DFT results

* trigonal Mg₄BC (space group P3̄m1, trigonal), ordered P3̄m1 structure with 100% unlike-atom pairs: r2SCAN average DOS within approximately ±0.4 eV of the Fermi level 0.274 states/eV per atom, ΔE relative to the P3m1 configuration -0.027 meV/atom
* monoclinic Ti₁₀B₅CSi₄ (space group Pm, monoclinic), [100] axis strained uniaxially by -0.5%: r²SCAN+D3(BJ) average DOS within approximately ±0.4 eV of the Fermi level 0.435 states/eV per atom, strain energy 0.217 meV/atom, axial stress under uniaxial loading (tensile positive) -0.809 GPa
* monoclinic intermetallic Co₂Pt₃Pd₂ (space group C2/m, monoclinic), ferromagnetic: TM average DOS within approximately ±0.4 eV of the Fermi level 1.024 states/eV per atom, spin polarization P close to the Fermi level -38.21 %, max. atomic spin moment ms 2.059 μB
* monoclinic intermetallic MnAu₈Cu₂ (space group C2/m, monoclinic): WC average DOS within approximately ±0.4 eV of the Fermi level 0.307 states/eV per atom, spin polarization P close to the Fermi level -7.98 %, max. atomic spin moment ms 4.131 μB
* tetragonal In₂AsP (space group P4/nmm, tetragonal): HSE06 average DOS within approximately ±0.4 eV of the Fermi level 0.411 states/eV per atom
* TiRhPtZn (space group I-4m2): r2SCAN average DOS within approximately ±0.4 eV of the Fermi level 0.536 states/eV per atom
* orthorhombic intermetallic Ta₃FeNi (space group Cmme, orthorhombic): vdW-DF2 average DOS within approximately ±0.4 eV of the Fermi level 0.868 states/eV per atom, spin polarization P close to the Fermi level -5.94 %, max. atomic spin moment ms 1.696 μB
* tetragonal Pu₂SOF₂ (space group P4̄m2, tetragonal), ordered P4̄m2 structure with 100% unlike-atom pairs: PBEsol (remark: doubtful) average DOS within approximately ±0.4 eV of the Fermi level 1.775 states/eV per atom, spin polarization P close to the Fermi level 100 %
* Ta2WFe (space group P4/mmm), spins ferromagnetic: HSE06 average DOS within approximately ±0.4 eV of the Fermi level 0.549 states/eV per atom, spin polarization P close to the Fermi level 20.25 %, max. atomic spin moment ms 2.323 μB
* trigonal HfTi₃MoS₁₀ (hafnium titanium molybdenum sulfide) (space group P3m1, trigonal): MS-B86bl average DOS within approximately ±0.4 eV of the Fermi level 0.250 states/eV per atom
* tetragonal intermetallic Ti₄Ru₂NiAl₉ (space group P4mm, tetragonal), [001] axis strained uniaxially by +2%: rMS-RPBEl average DOS within approximately ±0.4 eV of the Fermi level 0.660 states/eV per atom
* GePb8C3 (space group P3m1), +1% biaxial strain in the (0001) plane: HSE06 average DOS within approximately ±0.4 eV of the Fermi level 0.332 states/eV per atom
* orthorhombic intermetallic TaRuAl (space group Amm2, orthorhombic): SCAN average DOS within approximately ±0.4 eV of the Fermi level 0.748 states/eV per atom
* NbMo2Pt2Ga6 (space group Cm): optB88-vdW average DOS within approximately ±0.4 eV of the Fermi level 0.497 states/eV per atom
* monoclinic Zr₃Ta₅Si₈ (zirconium tantalum silicide) (space group Pm, monoclinic): r2SCAN average DOS within approximately ±0.4 eV of the Fermi level 0.442 states/eV per atom
* trigonal intermetallic Ti₆PdSn (space group P3̄, trigonal): HSEsol average DOS within approximately ±0.4 eV of the Fermi level 0.665 states/eV per atom
* W3Si4C7 (space group R3m), at 7.5 GPa: PBEsol average DOS within approximately ±0.4 eV of the Fermi level 0.331 states/eV per atom
* trigonal VHf₃S₄Te₄ (space group P3m1, trigonal), under +2.4% shear between [112̄0] and [0001]: r²SCAN+rVV10 (remark: doubtful: the cells may differ in a second way, such as a distortion that only some of them made, so their differences needn't come from the stated change) average DOS within approximately ±0.4 eV of the Fermi level 0.309 states/eV per atom, spin polarization P close to the Fermi level 34.62 %, max. atomic spin moment ms 1.623 μB, strain energy -0.708 meV/atom
* orthorhombic LaTeO (space group Cmce, orthorhombic), biaxially strained by +1% in the (001) plane: r2SCAN average DOS within approximately ±0.4 eV of the Fermi level 0.181 states/eV per atom, strain energy 1.754 meV/atom, mean in-plane normal stress in the tension-positive convention 1.236 GPa
* tetragonal Ti₁₀Zn₈GaGe (titanium zinc gallium germanide) (space group I4/mmm, tetragonal): r²SCAN+SOC average DOS within approximately ±0.4 eV of the Fermi level 0.896 states/eV per atom
* tetragonal intermetallic Ti₄Mn₃Fe (space group I4/mmm, tetragonal), [001] axis strained uniaxially by +0.8%: r2SCAN average DOS within approximately ±0.4 eV of the Fermi level 1.092 states/eV per atom, strain energy 0.743 meV/atom, axial stress under uniaxial loading (tensile positive) 2.390 GPa
* EuAg (space group Pnma): PBEsol average DOS within approximately ±0.4 eV of the Fermi level 3.220 states/eV per atom, spin polarization P close to the Fermi level 84.07 %, G_VRH 17.37 GPa, VRH-averaged elastic modulus E 45.62 GPa, max. atomic spin moment ms 6.881 μB, Poisson's ratio from the Hill-averaged bulk and shear moduli 0.313
* trigonal Ga₂Sb₄N₃P₃ (space group P3m1, trigonal): r2SCAN average DOS within approximately ±0.4 eV of the Fermi level 0.348 states/eV per atom
* monoclinic Ga₄In₄As₆BiSb (space group Pm, monoclinic): LDA average DOS within approximately ±0.4 eV of the Fermi level 0.094 states/eV per atom